formula, space group, case, theory, remark, result
amorphous Si3N4 with 4.3 NH2 and 4.3 NH per nm², -, "etch step (*N)3Si(NH2) + HF(g) + H2O(g) → (*N)2SiF(NH2) + *NH + H2O(g) (HF breaking the Si-N back bond, with H2O as the proton's relay), at the Si that starts bonded to N at 1.73, N at 1.73, N at 1.79 and N at 1.79 Å, whose 1.79 Å bond breaks, 1.16 nm² cell", HSE06-D3(BJ)//r2SCAN+rVV10, "not checked against measurements; its edge-sharing tetrahedra may be unusually reactive; one patch of a glass that a learned potential made; one site of one small amorphous model; the surface is metastable, as it has a lower form", E(separated products) − E(separated reactants) -0.48 eV; ΔE_rxn from isolated reactants to adsorbed products (before desorption) -1.01 eV
hexagonal GaN, -, "V_Ga, total spin moment of 1 μB in the -2 charge state and 0 μB in the -3 charge state", HSE06, such values missed their lab check, emission bandwidth at 0 K for hole capture by a center of charge -3 0.36 eV
amorphous In-Ga-Zn oxide (In:Ga:Zn = 2:3:1), -, "O atom (bonded to 2 Ga and 1 Zn; 3.96 Å from the defect) at an O vacancy (charge 0; the missing O was bonded to 2 In and 1 Ga; nearest metals In at 2.2 Å, In at 2.3 Å, Ga at 2.9 Å, In at 3.0 Å and Zn at 3.4 Å)", r²SCAN, not checked against measurements; a learned potential made the glass; it may ionize in a larger cell; with the core hole its sign may differ, "ΔE_B(O 1s, initial state) with respect to the pristine-film O average -0.38 eV; defect-induced initial-state shift in the O 1s binding energy of the same atom 0.18 eV"
(2×1)-reconstructed Si(100) surface with each dimer atom capped by one Cl, -, "F atom (in F4Hf; bonded to Hf, and to Si of the surface) of reacted HfF4 (turned into ClF4Hf (with Cl from the slab, on Si)), at a coverage of 0.85/nm²", PBEsol ΔSCF on r2SCAN+rVV10 geometries, not checked against measurements; other products may be lower, F 1s XPS chemical shift referenced to the F atom bonded to Hf in the free HfF₄ molecule -0.82 eV
the reactant complex of the gas-phase ligand exchange SnCl2 + Al(CH3)3 → Sn(CH3)Cl + Al(CH3)2Cl, -, singlet, ωB97M-V//ωB97X-D3(BJ), not checked against measurements, "H_rel (298 K, separated reactants as zero) -15.1 kJ/mol"
"amorphous SiO₂ with a methylated surface, used as a model of SiOCH, having 2.8 Si-CH₃ and 1.4 OH per square nanometer", -, "tricarbonyl(2,3-dimethylbutadiene)ruthenium adsorbed on a full inhibitor layer of bis(dimethylamino)dimethylsilane (bound by SiMe2(NMe2)2 + H* → SiC4H12N* + C2H7N; 0.7 per nm²), cell footprint 1.45 nm², gas pressure set to 10 Pa", transition-state theory on r2SCAN+rVV10, not checked against measurements; one patch of a glass that a learned potential made; the slab may have a lower form; with estimated vibrations, "log10(equilibrium coverage) of the molecularly adsorbed species at 250 °C, as a fraction of sites and with reactions neglected -9.5"
Y₃Al₅O₁₂ garnet, -, "N_O, chemical potentials referenced to the elemental phases", HSE06, not checked against measurements, midgap formation energy 5.34 eV; most stable charge state with the Fermi level at midgap -1 e; E_form at the VBM (q = +4) -0.83 eV; E_form at the VBM (q = +2) 2.41 eV; E_form at the VBM (q = 0) 5.75 eV; E_form at the VBM (q = -1) 8.49 eV
cubic Al1 Ni1, Pm-3m, "free-standing (111) slab, 0.74 nm thick,, thickness 9 atomic layers, two Al-terminated surfaces, plus an ordered top-side F adlayer, areal density 7.1 at./nm², T = 300 K, I ∥ [10-1]", r²SCAN, not checked against measurements, ballistic conductance per unit width at E − E_F = -0.2 eV 7.58 G₀/nm; ballistic conductance per unit width at E − E_F = -0.1 eV 8.08 G₀/nm; ballistic conductance per unit width at E − E_F = +0.1 eV 9.74 G₀/nm; ballistic conductance per unit width at E − E_F = +0.2 eV 10.2 G₀/nm
Si dangling bond backed by three Si atoms near the interface of SiO₂ on Si₀.₇₅Ge₀.₂₅(001) under strain to Si, -, "0.8 Å into the Si0.75Ge0.25 from interface 2, total charge 0, reaction: Si• + H2O → Si-OH + H", r²SCAN, "one path at one site in one model; the bonds that change differ from those named; the released atom ends up bonded, not free; the reactants have a lower arrangement; not checked against measurements", energy change from the isolated neutral dangling bond and gaseous H₂O to the initial state -0.09 eV
cubic Nb, Im-3m, "niobium vacancy at a coherent twin boundary with (112) as the twin plane, translated along the interface relative to the ideal geometry", r²SCAN, not checked against measurements, "E_seg at the site nearest the fault plane, negative for binding -0.117 eV; segregation energy at the lowest-energy site near the fault (negative = bound) -0.326 eV"
tetragonal PbTiO₃(001) thin film (space group P4mm) with platinum (001) top and bottom electrodes shorted together, -, "17 cation planes thick, ending in TiO2, fcc Pt strained to fit the film, abrupt single-domain model, with Sn in place of all the outermost cations at its top interface, at the top electrode", spin-polarized r2SCAN+rVV10 on geometries relaxed without spin, "the same calculation in r2SCAN+rVV10 missed its lab check; carriers spilled into the film in r2SCAN+rVV10, so barriers and fields reflect a pinned band edge, not the interface; includes any change in the interface's bonding", change in electron Schottky barrier height on polarization reversal (P away from minus toward the electrode) -1.79 eV
rhombohedral LaAlO3, R-3c, "Si on Al's site next to Sr on La's site, charge 0, C1 symmetry", r²SCAN, -, mean Si–O distance (defect Si to 6 O neighbours) 1.814 angstrom; net spin magnetic moment 0 μB
cyclo[C(CHCH₂)CHCHCHCH]* → cyclo[C(CHCH)CHCHCHCH]* + H* on Co(0001), -, -, RPBE//rev-vdW-DF2, -, activation barrier relative to the adsorbed reactant 0.65 eV
gas-phase dissociative electron attachment e⁻ + SiMe3(vinyl) → SiMe2(vinyl) + CH3⁻, -, -, r2SCAN-D4//ωB97X-D3(BJ), not checked against measurements, 0 K thermochemical limit for the reaction 3.63 eV
hydrogen-terminated Si(001)-2×1 surface with one germanium atom just beneath the reaction site, -, "reaction Si2H6(g) + H* → SiH3* + SiH4(g) (exchange with a surface group; the molecule's Si atom gives one of its own H atoms to the leaving group, and takes the surface's) at a surface Si atom, surface cell area 2.36 nm²", r2SCAN+rVV10, -, "new Si-Si bond length in the product 2.33 angstrom; d(Si-H) of the new bond, product 1.49 angstrom"
a free-standing (100) film of 8 cation layers cut from rock salt (Fm-3m) MgO, -, "in-plane lattice relaxed, with areas as cut, bare", one-shot HSE06 on r2SCAN+rVV10 orbitals and geometries, this method missed its lab check; the k-mesh can miss a band edge, E_vac − E_VBM(bulk) averaged over both surfaces 6.18 eV
AlCl₂⁻ + SiH₃ channel of dissociative attachment to Al(SiH₃)Cl₂ in the gas phase, -, -, B2GP-PLYP-D3(BJ)//ωB97X-D3(BJ), not checked against measurements, 0 K thermochemical limit for the reaction 0.73 eV
Ta at the Mo(110)/N-terminated wurtzite AlN(000-1) coincidence interface, -, "1 solute per 0.84 nm², 6:5 surface unit cell match, twist angle 19.5°, AlN strain 1.4% and -0.6%", r²SCAN, "not checked against measurements; an idealized interface, with no sites tried inside the AlN", solute segregation energy to the free Mo fracture surface relative to a substitutional site in bulk Mo (negative if bound) 0.02 eV
"H₂O over fluorinated c-In₂O₃(111) (bixbyite, 10.1 F per nm²)", -, associative (non-dissociative) adsorption at 0.56 nm⁻², HSE06-D3//r2SCAN+rVV10, not checked against measurements; one of several forms of this termination; a bond of the surface opens, adsorption energy (negative if bound) -1.33 eV
isolated neutral Zr–Ta diatomic system, -, "lowest-energy state found, μ > 0 for Ta(δ+) polarity", scalar-relativistic r2SCAN, -, electric dipole moment at an internuclear distance of 1.4 Å -0.36 D; electric dipole moment at an internuclear distance of 1.5 Å -0.47 D; electric dipole moment at an internuclear distance of 1.6 Å -0.65 D; electric dipole moment at an internuclear distance of 1.8 Å -2.85 D; electric dipole moment at an internuclear distance of 2 Å -2.80 D
interstitial C near the interface of SiO2 on 4H-SiC(11-20), -, "4.7 Å into the amorphous SiO2 from interface 1, bonded to 2 O + 1 Si at charge +2, bonded to 1 O + 2 Si at charge -2", TASK, one site in one model; includes a wider rearrangement of the stack; not converged with the cell's size; the same calculation in HSE06 missed its lab check, (+2/0) charge transition level above the VBM of 4H-SiC 1.03 eV
amorphous In-Ga-Zn-O (In:Ga:Zn = 2:1:1), -, "O atom (bonded to 2 In, 1 Ga and 1 Zn; 3.57 Å from the defect) at an O vacancy holding two H (charge 0; as two H on metals; the missing O was bonded to 1 In, 1 Ga and 2 Zn; nearest metals In at 1.9 Å, Ga at 2.0 Å, Zn at 2.1 Å, Zn at 2.2 Å and Zn at 3.6 Å)", r²SCAN, "such values missed their lab check; a learned potential made the glass; the sign means little, as η is near 1", C_Q(¹⁷O) 0.44 MHz; quadrupolar asymmetry parameter η_Q 0.96
gas-phase reaction Be(NMe2)2 → BeH(NMe2) + MeN=CH2, -, -, PBE0-D3(BJ), -, imaginary frequency of the transition state (absolute value) 215 cm⁻¹; d(C-H) of the breaking bond in the transition state 2.068 angstrom; d(Be-N) of the breaking bond in the transition state 1.781 angstrom; length of the incipient Be-H bond at the first-order saddle point 1.406 angstrom
shorted MIM capacitor with a wurtzite AlN(0001) dielectric and Pt(111) electrodes, -, "6 cation planes in the film, lattice mismatch taken up by straining the fcc platinum, sharp-interface monodomain model", PBEsol on r2SCAN+rVV10 geometries, the same calculation in HSE06 missed its lab check; the film is so thin that its interfaces distort its middle; an electrode reconstructed, electron barrier height for polarization directed away from the interface 2.98 eV; electron Schottky barrier height with polarization pointing toward the interface 2.99 eV; Φ_p (P pointing away from the interface) 1.24 eV; hole barrier height for polarization directed toward the interface 1.23 eV
O interstitial in amorphous InGaZnO₄ (cooling rate 3 K/ps), -, "at a site where it rests at charge 0 as a peroxide ion, with O bonded to Ga at 2.06 Å, In at 2.37 Å, In at 2.44 Å, and O bonded to Ga at 1.86 Å, In at 2.44 Å, Fermi level at the conduction band minimum, against ½O2", r²SCAN, "a learned potential made the glass; not checked against measurements, and a related check on crystals missed; a single hole may be bound too weakly; one site in one model", formation energy at charge -1 0.26 eV
α-Al₂O₃, R-3c, "Sb_Al, charge +1, spin 1/2, about C3 symmetry, nucleus: Al with 6 O at 1.83 to 2.03 Å, 2.86 Å from the atom with the most spin", HSE06, this charge is never the stable one, e²qQ/h of ²⁷Al 4.79 MHz; electric field gradient asymmetry parameter 0.00; spin density integrated over the atom's Voronoi cell -0.001 electrons
atomic B on W(110), -, -, optB88-vdW//rev-vdW-DF2, the same calculation in rev-vdW-DF2 missed its lab check, formation energy relative to BH₃(g) and H₂(g) -1.05 eV
the gas-phase reaction GeMe3(NHtBu) → GeMe3 + NHtBu, -, -, ωB97M(2)//PBE0-D3(BJ), not checked against measurements, bond dissociation enthalpy at 298 K 352.0 kJ/mol
reaction CH₂OH(a) → CHOH(a) + H(a) on Al-terminated γ-TiAl(110), -, -, harmonic transition-state theory on r2SCAN+rVV10//rev-vdW-DF2, the same calculation in rev-vdW-DF2 missed its lab check on barriers; the slab's lower magnetic state isn't used, "log10 of the rate constant of the forward reaction in s⁻¹ at 200 °C 4.6; log10 of the rate constant of the forward reaction in s⁻¹ at 300 °C 6.0; log10 of the rate constant of the forward reaction in s⁻¹ at 400 °C 7.1; log10(k_rev/s⁻¹) at 300 °C, per site at unit coverages 3.9"
vasilite (Pd₁₆S₇), -, r2SCAN-optimized geometry, r2SCAN + Boltzmann transport with a constant mean free path, "this method missed its lab check; the bands' parts of the mean Hall coefficient nearly cancel, so unequal scattering could change even its sign", 1/(e·abs(mean R_H)) at 295 K 2.51 ×10²² cm⁻³; μ_H/λ at 295 K (mean free path λ in nm) 0.916 cm2/V·s
C, Fd-3m, "Cl on C's site, charge -1, spin 1, about C2v symmetry, nucleus: Cl with 4 C at 1.73 to 2.08 Å, part of the defect, 2.08 Å from the atom with the most spin", PBEsol on HSE06 geometries, -, ³⁵Cl NQCC -50.3 MHz; spin density integrated over the atom's Voronoi cell 0.362 electrons
isolated neutral Ti–Mn diatomic system, -, putative electronic ground state, scalar-relativistic r2SCAN, -, HOMO energy at 1.8 Å -3.49 eV